HSE06 predicts that an H-decorated As vacancy near the Al2O3 interface on the As-terminated GaAs(001) surface (interface 1 (Al2O3 on the upper As-terminated GaAs(001) face), 0.7 Å into the GaAs) (remark: one site in one model; the glass itself may hold the carrier; its depth differs with its charge; this method missed its lab check) has a 0/-1 trap level above the GaAs valence band edge of 0.84 eV.
r2SCAN predicts that an As monovacancy near the interface of HfO2-capped, Ga-terminated GaAs(001) (at 1.8 Å into GaAs off interface 1, the cation-terminated GaAs (001) upper face bordering HfO2, with bonds to 4 Ga) (remark: one site in one model; one charge is only metastable; the defect moves or rebonds away from this site; not converged with the cell's size; the same calculation in HSE06 missed its lab check) has a -3/-4 trap level above the GaAs valence band edge of 1.94 eV.